Simulation summary

Crystal & Space group & System & Theory & Remark & Result \\
\hline
Be$_{2}$C & Fm$\bar{3}$m & +1.6% biaxial strain in the (001) plane, other dimensions held & PBEsol & - & strain energy 5.340 meV/atom; mean in-plane stress σ$_{∥}$ (positive = tensile) 9.034 GPa \\
rock-salt InTe & - & -3% biaxial strain in the (111) plane, other dimensions held & r2SCAN & doubtful & strain energy 18.60 meV/atom \\
cubic TaC & - & -0.8% biaxial strain in the (001) plane & PET-OMAD-S (machine-learned potential) & - & strain energy 3.345 meV/atom; mean in-plane stress σ$_{∥}$ (positive = tensile) -6.202 GPa \\
AlSb & F$\bar{4}$3m & +1.5% biaxial strain in the (001) plane, other dimensions held & PBE+SOC & - & strain energy 4.565 meV/atom; mean in-plane stress σ$_{∥}$ (positive = tensile) 1.571 GPa \\
cubic TaKO$_{3}$ & - & +0.75% biaxial strain in the (001) plane & PBEsol & - & strain energy 2.006 meV/atom; mean in-plane stress σ$_{∥}$ (positive = tensile) 3.634 GPa \\
rutile-type RuO$_{2}$ & - & +1% uniaxial strain along [110] & GFN1-xTB (tight binding) & - & strain energy 0.933 meV/atom; uniaxial stress (tension positive) 2.055 GPa \\
B$_{2}$PSb & R3m & +2% biaxial strain in the (0001) plane & revPBE+D3(BJ)+SOC & - & strain energy 11.04 meV/atom; mean in-plane stress σ$_{∥}$ (positive = tensile) 5.995 GPa \\
fcc Ir & - & +2.25% shear strain between [001] and [110] & PET-OMat-S (machine-learned potential) & - & strain energy 5.779 meV/atom; shear stress 5.677 GPa \\
Mg3ZnO4 & Pm-3m & -3% biaxial strain in the (001) plane, other dimensions held & PBEsol & - & strain energy 24.57 meV/atom; mean in-plane stress σ$_{∥}$ (positive = tensile) -14.26 GPa \\
CaLi$_{2}$GeO$_{4}$ & I$\bar{4}$2m & +4.5% biaxial strain in the (001) plane, other dimensions held & PET-OMat-S (machine-learned potential) & - & strain energy 30.56 meV/atom; mean in-plane stress σ$_{∥}$ (positive = tensile) 8.639 GPa \\
2H graphite (C) & - & +4.5% shear strain between [1-100] and [11-20] & r²SCAN+rVV10 & - & strain energy 23.97 meV/atom; shear stress 20.16 GPa \\
rock-salt NaF & - & +1% biaxial strain in the (001) plane & PBEsol & - & strain energy 0.795 meV/atom; mean in-plane stress σ$_{∥}$ (positive = tensile) 1.067 GPa \\